Task: estimate the harmonic transition-state theory on r2SCAN+rVV10//rev-vdW-DF2 result for the reaction ring-C6* → chain-C6* on Mo(321) (chain-C6: a chain of bare carbon atoms, ring-C6: a ring of bare carbon atoms) (remark: the same calculation in rev-vdW-DF2 missed its lab check on barriers).
Answer: log10 of the forward rate constant in s⁻¹ (200 °C) 8.3, log10 of the forward rate constant in s⁻¹ (300 °C) 9.2, log10 of the forward rate constant in s⁻¹ (400 °C) 9.8 and log10 of the backward rate constant in s⁻¹ (300 °C) -6.6

Q: What does harmonic transition-state theory on RPBE//rev-vdW-DF2 give for the reaction Ru(acac)(CO)2* → Ru(acac)(CO)* + CO* on Ru(10-15) (acac: acetylacetonate) (remark: the barrier may be too low, as DFT didn't follow the whole path)?
A: The log10 of the forward rate constant in s⁻¹ (200 °C) is 4.4, the log10 of the forward rate constant in s⁻¹ (300 °C) is 5.6, the log10 of the forward rate constant in s⁻¹ (400 °C) is 6.4 and the log10 of the backward rate constant in s⁻¹ (300 °C, per site at unit coverages) is 3.8.

Q: What does harmonic transition-state theory on optB88-vdW//rev-vdW-DF2 give for CH<sub>2</sub>C(O)CHC(CH<sub>2</sub>)O* → CH<sub>2</sub>C(O)CHC(CH)O* + H* on Rh(111) precovered with 3.0 I/nm² (cell cross-section 1.01 nm^2) (remark: the same calculation in rev-vdW-DF2 missed its lab check on clean surfaces' barriers)?
A: The log10 of the forward rate constant in s⁻¹ (200 °C) is 3.1, the log10 of the forward rate constant in s⁻¹ (300 °C) is 5.0, the log10 of the forward rate constant in s⁻¹ (400 °C) is 6.3 and the log10 of the backward rate constant in s⁻¹ (300 °C, per site at unit coverages) is 7.2.